First-principles data

At the DFT (PBEsol) level, CrW2CN2 (space group #38) shows a DOS within ~0.2 eV of EF of 0.445 states/eV per atom.
According to DFT (PBE), Al5P3As2 (space group #119) (on the lattice of Ga5P3As2) has a mean nearest-neighbour distance of 2.413 Å and an average of the 4 shortest interatomic distances from the Al site of 2.425 Å.